Q: What does CCSD(T) with measured sublimation enthalpies give for the reaction Mo(CH2CHCH2)Cp(CO)2(g) + 3/2 (CH3)2NNH2(g) → Mo(s) + 13/6 CH3CHCH2(g) + 3/2 CH3NCH2(g) + 3/2 HCN(g) + 2 CO(g)?
A: The reaction enthalpy at 298 K is 1.51 eV.